- Ag2Au in #71, (100) facet, film 10.0 angstroms in thickness: hybrid DFT (HSE06) (remark: doubtful: it includes the strain energy of another functional's geometry) surface energy per unit area 0.95 J/m²
- AsCuGeSe in #160, (11-20) facet, film 5.9 angstroms in thickness: vdW-DF2 (remark: doubtful: it includes the strain energy of another functional's geometry) surface energy per unit area 0.53 J/m²
- Rh3Si in #140, (101) facet, film 4.3 angstroms in thickness: HSEsol (remark: doubtful: it includes the strain energy of another functional's geometry) surface energy per unit area 2.40 J/m²
- Pd4Pt in #87, (110) facet, film 13.0 angstroms in thickness: hybrid DFT (HSE06) (remark: doubtful: it includes the strain energy of another functional's geometry) surface energy per unit area 1.59 J/m²